According to r²SCAN, juangodoyite Na2Cu(CO3)2 has a shear modulus of 21.1 GPa, a Young's modulus of 55.8 GPa, a Poisson ratio of 0.32, a density of 3.01 g/cm³, a hydrostatic bulk modulus of 48.7 GPa and a universal anisotropy index of 0.91. As measured, it has a density of 2.984 g/cm³ (juangodoyite, powder, calculated from X-ray cell).
At the r²SCAN level, monoclinic AgGa5Al4 in #12 shows a shear modulus of 20.4 GPa, a Young's modulus of 55.4 GPa, a Poisson ratio of 0.35, a density of 5.15 g/cm³, a hydrostatic bulk modulus of 62.2 GPa and a universal anisotropy index of 0.89.